- Sn2PbCdZnSe5 [Cm]: GGA-PBE (remark: doubtful: the gap is so narrow that the bands may be inverted) directionally averaged hole effective mass (harmonic mean) 0.329 m₀
- BaSr3BiSb [Imm2]: LAK (remark: doubtful: it includes the strain energy of another functional's geometry) ΔH_mix relative to Ba4BiSb (I4mm) and Sr4BiSb (I4mm) 53.20 meV/atom
- InGa2PAs2 [Imm2]: GFN1-xTB (tight binding) volume 24 Å^3/atom
- LuIn3 [Pm-3m], (111)-oriented surface, 7.8 Å thick film: PET-MAD-S 1.6 (machine-learned potential) surface energy per unit area 0.8 J m-2
- α-Li3N, C_N, +1% (0001) epitaxial strain, dopant fraction 1/8: PBE+D3 total magnetic moment per cell 1 Bohr magnetons, highest spin magnetic moment among all atomic sites 0.403 Bohr magnetons
- InGaPAs [R3m], (11-20)-oriented surface, 8.1 Å thick film: HSE calculated E_gap 1.9 eV
- Ti2CN [P4/mmm], (110)-oriented surface, 10.7 Å thick film: PW91 D(E) averaged from about 0.2 eV below to about 0.2 eV above EF 0.317 states/eV per atom
- SrZn2Sb2 [P-3m1]: GGA-PBE formation energy per atom -0.5 eV per atom